transition-state theory on r2SCAN+rVV10 run on amorphous HfO₂ with 6.7 OH/nm², HfCl4 adsorbed on a full inhibitor layer of imidazole (bound by imidazole + OH* → C3H3N2* + H2O; 3.3 per nm²), 1.19 nm² cell (remark: not checked against measurements; one patch of a glass that a learned potential made; with estimated vibrations) finished: Arrhenius activation energy of molecular desorption (250 °C) = 2.14 eV, log10 of the prefactor of molecular desorption in s⁻¹ (250 °C) = 18.5, log10 of the rate constant of molecular desorption in s⁻¹ (150 °C) = -7.0, log10 of the rate constant of molecular desorption in s⁻¹ (250 °C) = -2.1, log10 of the rate constant of molecular desorption in s⁻¹ (350 °C) = 1.2
transition-state theory on r2SCAN+rVV10 run on amorphous SiO₂ with 4.1 OH/nm², bis(ethylcyclopentadienyl)ruthenium adsorbed on a full inhibitor layer of benzoic acid (bound by PhCOOH + OH* → C7H5O2* + H2O; 3.4 per nm²), less one molecule per cell,, 1.45 nm² cell (remark: not checked against measurements; one patch of a glass that a learned potential made; the slab has a lower form; with estimated vibrations) finished: Arrhenius activation energy of molecular desorption (250 °C) = 1.13 eV, log10 of the prefactor of molecular desorption in s⁻¹ (250 °C) = 18.2, log10 of the rate constant of molecular desorption in s⁻¹ (150 °C) = 4.7, log10 of the rate constant of molecular desorption in s⁻¹ (250 °C) = 7.3, log10 of the rate constant of molecular desorption in s⁻¹ (350 °C) = 9.1
transition-state theory on r2SCAN+rVV10 run on bare Cu(111), bis(acetylacetonato)dioxomolybdenum adsorbed, 1.48 nm² cell finished: Arrhenius activation energy of molecular desorption (250 °C) = 2.14 eV, log10 of the prefactor of molecular desorption in s⁻¹ (250 °C) = 19.2, log10 of the rate constant of molecular desorption in s⁻¹ (150 °C) = -6.3, log10 of the rate constant of molecular desorption in s⁻¹ (250 °C) = -1.4, log10 of the rate constant of molecular desorption in s⁻¹ (350 °C) = 1.9, log10 of the rate constant of molecular desorption in s⁻¹ (450 °C) = 4.2
transition-state theory on optB88-vdW//r2SCAN+rVV10 run on clean (0001) surface of ruthenium, tris(tert-butoxy)(hydroxy)silane adsorbed on a full inhibitor layer of aniline (bound by aniline → C6H6N* + ½ H2; 1.9 per nm²), less one molecule per cell,, 1.57 nm² cell (remark: not checked against measurements; with estimated vibrations) finished: Arrhenius activation energy of molecular desorption (250 °C) = 1.99 eV, log10 of the rate constant of molecular desorption in s⁻¹ (150 °C) = -4.5, log10 of the rate constant of molecular desorption in s⁻¹ (250 °C) = 0.1, log10 of the rate constant of molecular desorption in s⁻¹ (350 °C) = 3.1
transition-state theory on optB88-vdW//r2SCAN+rVV10 run on clean (110) surface of tungsten, tricarbonyl(trimethylenemethane)ruthenium adsorbed on a full inhibitor layer of aniline (bound by aniline → C6H6N* + ½ H2; 2.7 per nm²), less one molecule per cell,, 1.48 nm² cell (remark: not checked against measurements; with estimated vibrations) finished: Arrhenius activation energy of molecular desorption (250 °C) = 2.73 eV, log10 of the rate constant of molecular desorption in s⁻¹ (150 °C) = -12.2, log10 of the rate constant of molecular desorption in s⁻¹ (250 °C) = -6.0, log10 of the rate constant of molecular desorption in s⁻¹ (350 °C) = -1.8
transition-state theory on r2SCAN+rVV10 run on clean TiN (100) facet, tris(methylcyclopentadienyl)yttrium adsorbed on a full inhibitor layer of butanethiol (bound by BuSH → C4H9S* + ½ H2; 5.6 per nm²), less one molecule per cell,, 1.78 nm² cell (remark: not checked against measurements; its electronic state is in doubt; the reference layer relaxed to a lower form; with estimated vibrations) finished: Arrhenius activation energy of molecular desorption (250 °C) = 0.55 eV, log10 of the prefactor of molecular desorption in s⁻¹ (250 °C) = 18.2, log10 of the rate constant of molecular desorption in s⁻¹ (150 °C) = 11.7, log10 of the rate constant of molecular desorption in s⁻¹ (250 °C) = 12.9
transition-state theory on optB88-vdW//r2SCAN+rVV10 run on a-MoO₃ (4.1 OH nm⁻²), modelling the native oxide of molybdenum, bearing the surface product of O-H* + MoF₆ → O-MoF₅* + HF, H2 adsorbed, 1.46 nm² cell (remark: not checked against measurements; one patch of a glass that a learned potential made; the precursor's own reaction is doubtful) finished: Arrhenius activation energy of molecular desorption (250 °C) = 0.02 eV, log10 of the rate constant of molecular desorption in s⁻¹ (150 °C) = 12.2, log10 of the rate constant of molecular desorption in s⁻¹ (250 °C) = 12.3, log10 of the rate constant of molecular desorption in s⁻¹ (350 °C) = 12.3, log10 of the rate constant of molecular desorption in s⁻¹ (450 °C) = 12.3
transition-state theory on optB88-vdW//r2SCAN+rVV10 run on clean (110) surface of molybdenum, AlCl3 adsorbed on a full inhibitor layer of (dimethylamino)trimethylsilane (bound by SiMe3(NMe2) → SiC5H14N* + ½ H2; 2.0 per nm²), 1.54 nm² cell (remark: not checked against measurements; the inhibitors move aside, over an unknown barrier; with estimated vibrations) finished: Arrhenius activation energy of molecular desorption (250 °C) = 1.91 eV, log10 of the rate constant of molecular desorption in s⁻¹ (150 °C) = -5.8, log10 of the rate constant of molecular desorption in s⁻¹ (250 °C) = -1.5, log10 of the rate constant of molecular desorption in s⁻¹ (350 °C) = 1.5